Computed values

r2SCAN ΔSCF on HSE06 geometries predicts that an O atom (bonded to 2 Si at 1.63 Å and 1 Hf at 2.79 Å; 4.2 Å from the defect's centre; 1.7 Å into the amorphous SiO2 from the interface) at an O vacancy (charge +2; 0.6 Å into the amorphous SiO2 from the interface) in a stack of interface model of monoclinic HfO₂(001) on a-SiO₂ (remark: atoms' shifts narrowly missed their lab check; one small model of the interface; includes this model's interface dipole) has an O 1s binding energy shift with respect to the average peak position within the monoclinic HfO₂ without the defect of 2.42 eV. r2SCAN+rVV10 gives the band of the Si-O stretch of O bonded to Hf and Si (mixed with the Hf-O stretch of O bonded to Hf and Si; one mode per cell) at the reacting site before the step O-HfCl3* + H2 → O-HfHCl2* + HCl (earlier: HfCl4 binds at O-H and loses Cl as HCl) on α-cristobalite SiO₂(101) surface with 4.9 single silanol groups per nm² (1.6 nm² per periodic cell) an average interatomic distance in the bonds that stretch of 1.620 angstrom, a Cartesian harmonic force constant k coupling the two atoms along their bond of 23.5 eV/Å² and a contribution of the assigned motion to the band of 55 %. LAK on r2SCAN geometries predicts that a Zn atom (neighbours O at 1.97, 1.98, 1.99 and 2.01 Å; nearest metal Ga at 2.83 Å; 5.25 Å from the defect) at an O vacancy with one H 2.2 Å away (charge 0; as H on metal; the missing O was bonded to 4 Zn; the metals nearest to the vacant site are Zn at 1.5 Å, Zn at 2.3 Å, Zn at 2.9 Å, Zn at 3.1 Å and Zn at 3.2 Å) in amorphous indium gallium zinc oxide with an atomic ratio of In:Ga:Zn = 1:1:4 (remark: a learned potential made the glass; it may ionize in a larger cell; this form is never the stable one in HSE06) has a spin-up minus spin-down s-electron count in the atomic PAW sphere of 0.006 electrons, a p-electron spin moment of the atom within its PAW sphere of 0.003 electrons and an on-site d spin population (PAW sphere) of 0.000 electrons. r2SCAN predicts that a periodically ordered alloy containing 1 N_Si per 16 Si lattice sites in silicon (Si) (space group Fd3̄m) (R3m Si₁₅N simulation cell, zero net charge) (remark: good to about 1 Å³) has a volume difference from the pure host crystal per nitrogen atom of -16.5 Å^3. DLPNO-CCSD(T)/CBS//B3LYP-D4 plus ωB97M-V/SMD solvation predicts that the oxidation of Si(OH)₃-H at its Si-H bond by HF-containing aqueous H₂O₂ (3 more explicit waters, c(etchant) = 1 mol/L, etchant preassembled, oxidation in multiple steps) (remark: this method missed its lab check; the change with temperature is unreliable) has a log10 of the per-bond transition state theory rate in s⁻¹ at 80 °C with 1 M preformed etchant complex of -6.1. B3LYP-D4/C-PCM predicts that TS3 (ZrF₃-OZr(OH)₃ + H₃PO₄, Zr–O cleavage path, ZrO₂ cluster model, aq.) (3 further explicit waters, etchant at 1 mol/L, a path on which the metal first binds the new group; at this point: Zr-O forms) has an imag. freq. (abs. value) of 134 cm-1 and an interatomic distance r(Zr-O) for the developing bond of 2.984 angstrom. HSE06 on r2SCAN geometries predicts that an O atom (bonded to 2 In and 1 Ga; 2.64 Å from the defect) at interstitial H (charge -1; as H on metal; nearest metals Ga at 1.6 Å, In at 2.9 Å, In at 3.1 Å, Zn at 3.2 Å and In at 3.3 Å) in amorphous indium gallium zinc oxide with an atomic ratio of In:Ga:Zn = 10:1:1 (remark: such values missed their lab check; a learned potential made the glass; the structure isn't a minimum in HSE06; usually not the lowest form at this charge) has an oxygen-17 quadrupolar coupling C_Q of 3.37 MHz. HSE06 gives a defect pair of a Mo atom occupying an In lattice site and an Al atom occupying an In lattice site in bixbyite indium sesquioxide (space group Ia3̄) (energetically preferred configuration in each charge state) (remark: not checked against measurements) a V_rel (q = +1, EF = VBM) of -15.5 Å^3 and a relaxation volume at charge +1, Fermi level at the bottom of the conduction band of -9.6 Å^3. PBEsol on HSE06 geometries predicts that a defect pair of a Ti atom occupying a Si lattice site and a P atom occupying a Si lattice site in beta-silicon nitride (space group P6₃/m) (charge 0, spin 1/2, about C1 symmetry, nucleus: Ti with 4 N at 1.91 to 1.98 Å, part of the defect and with the most spin) (remark: not checked against measurements) has a nuclear quadrupole coupling constant CQ of ⁴⁷Ti of 33.8 MHz. PBEsol predicts that the band of the bend of OH bonded to Ga (the lower in wavenumber of 2 such; one mode per cell) at the reacting site before the step O-H* + AlMe3 → O-AlMe2* + CH4 on a-InGaZnO₄ with 6.9 surface OH sites per nm² (1.2 nm² per periodic cell) (remark: not checked against measurements; one small patch, and a learned potential made the glass; rough, from few k-points) has an infrared intensity per cell, sum of the two in-plane polarizations of 87 km/mol. transition-state theory on RPBE//r2SCAN+rVV10 predicts that the reaction AsH3(g) → AsH2* + H* (dissociative adsorption; AsH2 goes to the Al atom and H to the N atom) at two bonded surface atoms (bare Al and bare N) on AlN(112̄0) (clean surface) (A_cell = 1.07 nm²) (remark: r2SCAN+rVV10 missed its lab check on barriers; a higher saddle may lie on the way) has a log_10 r for barrier crossing from the gas phase (r in s⁻¹ per unoccupied site, p = 1 Torr, T = 1100 °C) of 0.5, a log_10 r for barrier crossing from the gas phase (r in s⁻¹ per unoccupied site, p = 1 Torr, T = 1350 °C) of 1.0 and a log_10 r for barrier crossing from the gas phase (r in s⁻¹ per unoccupied site, p = 1 Torr, T = 1600 °C) of 1.4. ωB97M(2) with measured sublimation enthalpies predicts that the reaction Ni(Me-amd)2(g) + 15/2 O2(g) → Ni(s) + 4 CO2(g) + 4 HCN(g) + 7 H2O(g) (Me-amd: N,N'-dimethylacetamidinate) (remark: the same calculation in ωB97M-V missed its lab check) has a ΔH(298 K) of reaction of -28.42 eV. r2SCAN-D4/SMD//B3LYP-D4 predicts that the oxidation of the Si-Si bond in the silicon cluster model Si(SiH₃)(OH)₂-SiH₃ by H₂O₂ in aqueous solution (1 additional explicit water molecule(s), etchant 1 mol/L, stepwise oxidation) (remark: this method missed its lab check; the change with temperature is unreliable) has a log10(k_Eyring/s⁻¹) per bond at 80 °C with 1 mol/L etchant of -2.3. r2SCAN predicts that a Mn atom occupying a Mg lattice site in rutile magnesium fluoride has a QTAIM charge of the Mn atom with the defect in the +2 charge state of 2.28 e, a QTAIM charge of the Mn atom with the defect in the +1 charge state of 2.06 e and a QTAIM charge of the Mn atom with the defect in the 0 charge state of 1.64 e. r2SCAN gives a defect pair of a Ge atom occupying an Y lattice site and a F atom occupying an O lattice site in cubic yttrium(III) oxide (-2 charge state, on the yttrium site with 6 oxygen neighbors between 2.25 and 2.33 Å) (remark: such values missed their lab check) an initial-state O 1s core-level binding energy shift relative to the pristine crystal for an atom 4.0 Å from the defect center of -0.58 eV, an initial-state O 1s core-level binding energy shift relative to the pristine crystal for an atom 4.1 Å from the defect center of -0.54 eV and an initial-state O 1s core-level binding energy shift relative to the pristine crystal for an atom 4.3 Å from the defect center of -1.26 eV. RPBE on rescaled rev-vdW-DF2 geometries predicts that out-diffusion of fluorine at the stepped (211) surface of rhodium (fluorine at 1.4 atoms/nm², resurfacing from the most favorable site at most 2.15 Å deep to the most favorable surface site) (remark: not checked against measurements; a host atom moved far off its site; the saddle leads to a state with a displaced host atom) has an overall energy barrier without zero-point correction of 0.00 eV. r2SCAN on r2SCAN+rVV10 geometries predicts that reacted SiBr4 (split into BrSi (on Co) and 3 × Br (on Co)) on adsorbate-free Co (0001) facet (surface coverage 1.19 nm⁻²) (remark: other products may be lower) has a work function after adsorption of 4.85 eV. B2GP-PLYP-D3(BJ)//ωB97X-D3(BJ) gives the gas-phase dissociation ScCl2(OSiMe3) → ScCl(OSiMe3) + Cl (remark: not checked against measurements) an energy required to break the bond at T = 0 K of 5.28 eV. PBEsol on HSE06 geometries gives a defect pair of a Be atom occupying a Ga lattice site and As on the Ga site in zinc-blende gallium(III) arsenide (space group F4̄3m) (charge 0, spin 1/2, about Cs symmetry, nucleus: As with 4 As at 2.52 to 2.58 Å, part of the defect, 2.58 Å from the atom with the most spin) a ⁷⁵As nuclear quadrupole coupling constant of -17.0 MHz and a local spin population from Voronoi analysis of 0.082 electrons. HSE06 predicts that a Si vacancy with added 2 H near the interface of Si₃N₄ on Si(001) (z = 1.2 Å into Si, with z = 0 at interface 1) (remark: one site in one model; one charge is only metastable; this method missed its lab check) has a thermodynamic charge-state transition energy (-1/-2) from the top of the silicon valence band of 1.51 eV. HSE06 gives Ca on Sn's site in rutile SnO2 (space group P42/mnm) (charge 0, spin 1, about C2v symmetry, nucleus: Ca with 6 O at 2.17 to 2.38 Å, part of the defect, 2.38 Å from the atom with the most spin) a CQ(⁴³Ca) of -4.26 MHz, a quadrupole asymmetry parameter of 0.31, a local spin population from Voronoi analysis of -0.007 electrons, a site-projected net spin of s character (PAW sphere) of -0.002 electrons, an atomic p spin population ρp (PAW sphere) of -0.001 electrons and an integrated d spin density inside the atomic PAW sphere of -0.005 electrons. r2SCAN-D4//ωB97X-D3(BJ) predicts that gaseous AuBr2 (name: gold dibromide) has an AEA of 3.90 eV. r2SCAN gives interstitial Rh diffusion in cubic tantalum metal (Ta) (space group Im3̄m) (remark: not checked against measurements; activation energies built on it missed their lab check) a diffusion barrier along [010] of 0.05 eV and a barrier to long-range 3D migration of 0.07 eV. DD-r2SCAN predicts that Sb migration by the interstitial mechanism in Si2N2O (space group Cmc21) (path: the lowest for long-range travel along one line, charge -1) (remark: a rival form or path lies close; not checked against measurements) has a lowest principal value of the elastic dipole difference, saddle point minus orientation-averaged ground state (positive = expansive) of -2.6 eV, an intermediate principal component of the activation elastic dipole, saddle point minus orientation-averaged ground state (positive if it expands the crystal) of 4.5 eV and a maximum eigenvalue of the elastic dipole difference P_saddle − ⟨Pgs⟩, with ⟨ ⟩ the average over orientations (positive = expansive) of 19.6 eV.